Q: What does r²SCAN give for the (001) surface of BaIrP (space group Cmce, no. 64) (slab thickness = 3.8 Å)?
A: The mean nearest-neighbour distance is 2.541 angstrom, the film thickness t from the outermost nuclear positions is 3.313 angstrom and the minimum atomic pair distance r_min is 2.184 angstrom.